compound, symmetry, case, theory, electron affinity [eV]
(10-11)-oriented Sn3As2S6 surface, P-3, 13.2 Å thick layer, HISS, 3.3
(100)-oriented Ag2SnTe3 surface, Cmc21, 20.2 Å thick layer, r2SCAN+D3(BJ), 4.4
MgZn3Te4, P3m1, "(11-20) surface, 6.5 Å film", DFT (PBEsol), 3.5
dipotassium pentaselenide (K2Se5), C2/m, "(110) facet, 12.3 Å thick layer", LAK, 2.0